Computed values

r2SCAN run on Ta (Im-3m), He trapped at a vacancy, He next to 14 Ta, including the vacancy's formation, He taken from He gas (remark: not checked against measurements) finished: E_sol (no ZPE) = 4.95 eV, heat of solution with zero-point correction = 5.00 eV
r²SCAN with half a core hole run on amorphous multicomponent oxide with In, Ga and Zn cations in a mole ratio of 3:2:1, mean spectrum of 8 random O atoms, undefected host, quenched structure no. 8, broadening width 1 eV, energies corrected to reproduce the experimental peak in ZnO (remark: such values missed their lab check; a learned potential made the glass) finished: O K-edge absorption onset at a cross section of 0.25 Mb = 532.07 eV, absorption-weighted mean photon energy ⟨E⟩ at the O K edge from 528 to 548 eV = 538.94 eV, energy of the sole O K-edge XANES peak = 537.5 eV
PBEsol run on H/Si(110) (H-capped everywhere but the reacting site), band of the rock of BH2 bonded to two Ge (mixed with the twist of BH2 bonded to two Ge; one mode per cell) at the reacting site after the step B2H6(g) → BH3* + BH3(g) (at two bonded surface atoms (bare Ge and bare Ge)), cell covering 1.3 square nanometres (remark: the product may have lower forms) finished: ν̃_harm = 588 cm^-1
r²SCAN ΔSCF on r²SCAN+rVV10 geometries run on hydroxylated m-HfO2(-111) surface with terminal OH, bridging OH and H2O coverages of 2.3, 2.3 and 2.3 nm⁻², N atom (in C8H26N4Zr; bonded to 2 C and Zr; one of 2 alike) of reacted Zr(NMe2)4 (turned into C8H26N4Zr (with H2 from the slab, on O)), adsorption density 0.76 nm⁻² (remark: not checked against measurements; other products may be lower) finished: N 1s core-level shift relative to N bonded to 2 C and Zr in gas-phase Zr(NMe2)4 = 0.63 eV, initial-state contribution to the N 1s core-level shift relative to N bonded to 2 C and Zr in gas-phase Zr(NMe2)4 = 1.47 eV, final-state contribution to the N 1s core-level shift vs. N bonded to 2 C and Zr in gas-phase Zr(NMe2)4 = -0.84 eV
r²SCAN on HSE06 geometries run on zinc-blende Si0.5Ge0.5, interstitial vanadium atom, an ordered alloy, charge +1, spin 2, about Td symmetry, nucleus: Si with 4 Ge at 2.40 Å, 9.91 Å from the atom with the most spin, mean of 12 alike (remark: the ground state is unsure; a mean over unlike nuclei or directions; the isotropic part lacks core polarization) finished: ²⁹Si isotropic hyperfine coupling constant = -0.63 MHz, anisotropic ²⁹Si hyperfine constant b (A∥ = a + 2b) = -0.03 MHz
B3LYP-D4/C-PCM run on third transition state of the Si-Ge bond rupture mechanism in the wet etching of SiGe by aqueous HF2⁻ (cluster model Si(OH)3-Ge(SiH3)3), 3 further explicit waters, etchant at 1 mol/L, associative path; at this point: H transfer finished: Si-Ge bond distance (bond to the leaving group) = 4.079 Å, imaginary frequency (absolute value) = 1273 cm^-1
r²SCAN+rVV10 run on supported Bi_2 cluster on θ-TaN(0001) terminated by a complete NH layer at the next N positions, before reaction with the surface (remark: this method missed its lab check; the program warned about an electronic state; the slab's magnetism may be an artefact; an idealized termination) finished: energy of the heaped or upright form relative to the flat-lying form = 0.19 eV
binary-encounter-Bethe (BEB) theory on G0W0 levels//ωB97X-D3(BJ) run on gaseous MnF2, name: manganese difluoride (remark: not checked against measurements) finished: maximum of the total ionization cross section σ_ion(E) for electron collisions = 6.07 Å², electron energy at the peak of the ionisation cross section = 114 eV
HSE06 ΔSCF on r²SCAN geometries run on hafnon (HfO4Si), complex of an Al atom occupying a Si lattice site and an interstitial H atom, charge 0, atom: Al with 4 O at 1.70 to 1.80 Å, part of the defect (remark: such values missed their lab check, which had only other elements) finished: Al 2p XPS chemical shift vs. Al on the Si site (q = -1) = 0.87 eV
ωB97M-V/SMD//B3LYP-D4 run on first transition state in the aqueous cleavage of the Si-Si bond of Si(OH)3-Si(SiH3)(GeH3)2 (a cluster model of SiGe) by F⁻, 3 further explicit waters, etchant at 1 mol/L, associative path; at this point: Si-F forms finished: Wiberg bond index of the Si–Si bond to the leaving group = 0.84, partial charge on the central Si from IAO population analysis = 1.59 e, IAO partial charge of the leaving silicon atom = -0.18 e, Wiberg bond index (WBI) for the incipient Si–F bond = 0.20
HSE06 run on beta-Ga2O3 (C2/m), Ca on Ga's site next to N on O's site, charge +3, spin 1/2, on the O site with 3 Ga at a mean 1.91 Å and the Ga site with 6 O at a mean 2.00 Å, about C1 symmetry, nucleus: Ga with 5 O at 1.84 to 2.15 Å, 2.72 Å from the atom with the most spin (remark: the isotropic part lacks core polarization) finished: principal value of A(⁶⁹Ga) closest to zero = 12.6 MHz, intermediate-magnitude principal value of the ⁶⁹Ga hyperfine tensor = 14.3 MHz, principal value of A(⁶⁹Ga) with the greatest magnitude = 19.2 MHz
HSE06 run on tetragonal GeO2, Ni atom occupying a Ge lattice site, charge -1, spin 1/2, about D2h symmetry, nucleus: Ge with 6 O at 1.81 to 1.92 Å, 3.43 Å from the atom with the most spin, mean of 4 alike finished: germanium-73 quadrupole coupling constant (QCC) = 30.9 MHz, ηQ = 0.59, ∫(ρ↑ − ρ↓) dV over the atom's Voronoi cell = 0.002 electrons, PAW-sphere s spin population of the atom = 0.001 electrons, p-orbital spin population in the atom's PAW sphere = 0.001 electrons, d-orbital spin population in the atom's PAW sphere = 0.001 electrons